{"formula": "InGa", "sg": "P4/mmm", "xc": "r2SCAN+rVV10", "net magnetic moment μ [μB per atom]": 0.00}
{"formula": "LaGaGeO5", "sg": "Pbam", "case": "(021) face", "xc": "r2SCAN meta-GGA", "IP [eV]": 7.04}
{"formula": "K4CuIn5Se10", "sg": "I-4", "xc": "r2SCAN+rVV10, an upper bound", "E_nonpolar − E_polar [meV atom⁻¹]": 0.0, "energy barrier for polarization reversal [meV atom⁻¹]": 0.0}
{"formula": "Li2In2AlGe2As", "sg": "Imm2", "xc": "r2SCAN meta-GGA", "formation enthalpy [eV/atom]": -0.35}
{"formula": "Ca3Mg6SnGeSi3", "sg": "P4mm", "xc": "r2SCAN meta-GGA", "formation enthalpy [eV/atom]": -0.43}
{"formula": "Ba2PdTiO5", "sg": "P4/mmm", "xc": "the Bethe-Salpeter equation (on r2SCAN's bands)", "BSE binding energy of the lowest singlet exciton [eV]": 0.610, "energy spacing from the lowest singlet exciton (S1) to the first nondark one [meV]": 512, "ΔEST [meV]": 375.8}
{"formula": "OsMo2Te4", "sg": "P-1", "xc": "HSE06 hybrid DFT", "computed energy gap [eV]": 0.67}
{"formula": "Y2ThRu6", "sg": "C2/c", "xc": "r2SCAN meta-GGA", "formation enthalpy [eV/atom]": -0.31}
{"formula": "MgSc3CrZr3N8", "sg": "P2/m", "xc": "r2SCAN meta-GGA", "cell volume per atom [Å³ per atom]": 11.2}
{"formula": "Cs5SnP3", "sg": "P21/c", "xc": "r2SCAN meta-GGA", "formation enthalpy [eV/atom]": -0.47}
{"formula": "Ba3IrO6", "sg": "C2/m", "xc": "r2SCAN meta-GGA", "net magnetic moment μ [μB per atom]": 0.00}
{"formula": "zircon-type yttrium orthovanadate", "case": "temperature: 600", "xc": "Boltzmann equation in r2SCAN+U", "κl,avg at T = 600 K from r²SCAN+U [W/(m K)]": 4.60, "minimum over directions of the lattice thermal conductivity κl at 600 K from Boltzmann transport using r2SCAN with a Hubbard U correction [W/(m K)]": 4.09, "κL,max/κL,min at 600 K from the r²SCAN+U phonon BTE": 1.40, "r2SCAN+U BTE mode-averaged phonon linewidth normalized by frequency at 600 K [%]": 4.08, "coherence fraction κC/κL at 600 K (r2SCAN+U, BTE) [%]": 13.15}
{"formula": "Ca2CuNi2V3O12", "sg": "C2/c", "xc": "r2SCAN+U", "remark": "the magnetic order is undecided", "net magnetic moment μ [μB per atom]": 0.00}
{"formula": "In3GeO6", "sg": "Ia-3", "xc": "r2SCAN+rVV10, for the best-conducting or the mean polarisation", "energy ħω_pl of the lowest plasma resonance (highest-conductivity or mean polarisation) [eV]": 1.77}
{"formula": "BeGa2O4", "sg": "I-42d", "xc": "r2SCANh", "computed energy gap [eV]": 4.57}
{"formula": "Cs4Na4Sb", "sg": "I4/m", "xc": "r2SCAN meta-GGA", "net magnetic moment μ [μB per atom]": 0.00}